Calculated properties

At the DFT-r2SCAN level, interstitial O near the interface of amorphous HfO2 on amorphous In3GaZn2O8 (4.3 Å into the amorphous In3GaZn2O8 from interface 2, bonded to 1 In + 2 O at charge +2, bonded to 3 In + 1 Zn at charge -2) (remark: one site in one model; a metastable level in HSE06; the glass itself may hold the carrier; includes a wider rearrangement of the stack; not converged with the cell's size; the same calculation in HSE06 missed its lab check) shows a (0/-1) charge transition level above the a-In₃GaZn₂O₈ VBM of 0.58 eV and a (-1/-2) charge transition level above the a-In₃GaZn₂O₈ VBM of 0.26 eV.